Compound; Space group; System; Functional; Remark; Energy of substitution [eV]
monoclinic Cd1 S2 Zn1; Cm; Ga substituting for Cd (site 1 of 2), 1 of 8 replaced; r²SCAN; -; 1.36
1:2 ordered perovskite barium calcium tantalate; -; W substituting for Ta, 1 of 6 replaced; r2SCAN+rVV10; -; 3.58
trigonal Pt2 S1 Se7 Ti2; P3m1; Sb substituting for Se (site 6 of 7), 1 of 21 replaced; rev-vdW-DF2; doubtful: it includes the strain energy of another functional's geometry; 1.64
HfSn2Se6; -; Sc substituting for Hf in a sheet, 1 in 4; GGA-PBEsol; -; 0.08
rhombohedral C1 Sb1 Ti6; R-3; Bi substituting for Sb, 1 of 4 replaced; r²SCAN; -; 1.02
orthorhombic As3 Ga1 In5 P3; Pmm2; Ge substituting for P (site 3 of 3), 1 of 6 replaced; GGA-PBEsol; doubtful; 1.19
hexagonal AgAlO2 (silver aluminum oxide); P6_3/mmc; Re substituting for Al, 1 of 8 replaced; r2SCAN+D3(BJ); -; 6.94
monoclinic Al1 In1 P2; Cm; Se substituting for P (site 1 of 6), 1 of 18 replaced; GGA-PBEsol; doubtful; 0.32
monoclinic Ge1 Si11 Sn2; Cm; Ga substituting for Sn (site 1 of 2), 1 of 6 replaced; OFR2; doubtful: it includes the strain energy of another functional's geometry; -0.41
MgCd2Hg2Te5; F222; Bi substituting for Te (next to 4 Hg), 1 in 15; r2SCAN-L; doubtful: it includes the strain energy of another functional's geometry; 1.35
WC-type ruthenium monoboride; -; Li substituting for Ru, 1 of 18 replaced; PET-OMAD-S (machine-learned potential); -; 2.20
Hf4NiSn; P4/mcc; Bi substituting for Sn, 1 in 4; BEEF-vdW; -; 0.80
tetragonal Ca1 Mg1 Sn6; P4/mmm; Hf substituting for Ca, 1 of 4 replaced; GGA-PBEsol; -; 1.30
orthorhombic Sb2Te3 (antimony tritelluride); Fdd2; Sn substituting for Sb, 1 of 12 replaced; SevenNet-l3i5 (machine-learned potential); -; -0.32
wurtzite-stannite Cu2CdSiS4; -; Sb substituting for Cd, 1 of 4 replaced; HSE; -; 2.82
monoclinic Ag3 F7 Si1; Cm; In substituting for Si, 1 of 4 replaced; HSE; doubtful: it includes the strain energy of another functional's geometry; 5.92
Y2Au3Al4Sn; C222; Ga substituting for Al (site 1 of 3), 1 in 12; PET-OMAD-S (machine-learned potential); -; 0.27
monoclinic Hg1 S5 Se2 Zn6; Cm; N substituting for S (site 1 of 5), 1 of 15 replaced; r²SCAN; -; 3.28
La4Ti3O12; R-3; Sc substituting for Ti (site 2 of 2), 1 in 6; HSE; doubtful: it includes the strain energy of another functional's geometry; 2.72
chalcopyrite AGS; -; Na substituting for Ga, 1 of 10 replaced; r2SCAN-L; doubtful: it includes the strain energy of another functional's geometry; 1.86
monoclinic Li2PtO3 (lithium platinate); C2/m; Mg substituting for Li (site 1 of 3), 1 of 12 replaced; PET-MAD-S 1.6 (machine-learned potential); -; -1.36
monoclinic Ge2 Sn1; Cm; Sb substituting for Ge (site 6 of 8), 1 of 24 replaced; rMS-RPBEl; doubtful: it includes the strain energy of another functional's geometry; 0.47
diamond cubic silicon; Fd-3m; substitutional Cd dopant, 1 of 54 replaced; AM05; doubtful: it includes the strain energy of another functional's geometry; 2.14
orthorhombic As3 Ga8 P3 Sb2; Amm2; Sn substituting for Ga (next to 4 As), 1 of 16 replaced; HSE; doubtful: it includes the strain energy of another functional's geometry; 1.68